Crystal; Space group; Case; Method; Remark; Hole effective mass (harmonic mean over directions) [m_0]
La2SO6; C2/c, no. 15; +1.6% biaxial strain in the (010) plane, other dimensions held; DFT (PBE); doubtful; 3.106
Ba2TiSnO6; Pmm2; +0.8% uniaxial strain along [001]; r2SCAN meta-GGA; doubtful; 1.169